A Si interstitial in aluminum arsenide (defect charge +2, concentration 1e20 cm⁻³, carrier-phonon scattering not included) was studied in HSE06 (partly with r2SCAN force constants) + T-matrix and Boltzmann transport (remark: the same calculation in r2SCAN missed its lab check on dopants that give free carriers; the defect's scattering is probably a little low), where its mean phonon-defect scattering rate (0.5 THz) equals 0.047 ns⁻¹, its mean phonon-defect scattering rate (1 THz) equals 1.9 ns⁻¹, its mean phonon-defect scattering rate (1.5 THz) equals 190 ns⁻¹, its mean phonon-defect scattering rate (2 THz) equals 79 ns⁻¹, its mean phonon-defect scattering rate (3 THz) equals 87 ns⁻¹ and its mean phonon-defect scattering rate (4 THz) equals 95 ns⁻¹.

Within r2SCAN + T-matrix and Boltzmann transport, Ge incorporated on the Al sublattice in aluminum nitride (defect charge -1, concentration 1e20 cm⁻³, carrier-phonon scattering not included) (remark: this method missed its lab check on dopants that give free carriers; the defect's scattering is probably a little low) is found to have a mean phonon-defect scattering rate (2 THz) of 14 ns⁻¹, a mean phonon-defect scattering rate (3 THz) of 510 ns⁻¹, a mean phonon-defect scattering rate (4 THz) of 75 ns⁻¹, a mean phonon-defect scattering rate (6 THz) of 150 ns⁻¹, a mean phonon-defect scattering rate (8 THz) of 130 ns⁻¹ and a mean phonon-defect scattering rate (12 THz) of 140 ns⁻¹.

Sn incorporated on the Ga sublattice in beta-gallia in C2/m (octahedrally coordinated Ga site, q = +1, defect density 1e20 cm⁻³, without phonon-carrier scattering) was studied in r2SCAN + T-matrix and Boltzmann transport (remark: this method missed its lab check on dopants that give free carriers; the defect's scattering is probably a little low), where its mean phonon-defect scattering rate (1.5 THz) equals 0.54 ns⁻¹, its mean phonon-defect scattering rate (2 THz) equals 2.3 ns⁻¹, its mean phonon-defect scattering rate (3 THz) equals 15 ns⁻¹, its mean phonon-defect scattering rate (4 THz) equals 36 ns⁻¹ and its mean phonon-defect scattering rate (6 THz) equals 27 ns⁻¹.

Mo incorporated on the Si sublattice in 3C-silicon carbide (defect charge +2, concentration 1e20 cm⁻³, carrier-phonon scattering not included) was studied in r2SCAN + T-matrix and Boltzmann transport (remark: this method missed its lab check on dopants that give free carriers; the defect's scattering is probably a little low), where its mean phonon-defect scattering rate (2 THz) equals 0.68 ns⁻¹, its mean phonon-defect scattering rate (3 THz) equals 4.9 ns⁻¹, its mean phonon-defect scattering rate (4 THz) equals 31 ns⁻¹, its mean phonon-defect scattering rate (6 THz) equals 350 ns⁻¹, its mean phonon-defect scattering rate (8 THz) equals 110 ns⁻¹ and its mean phonon-defect scattering rate (12 THz) equals 94 ns⁻¹.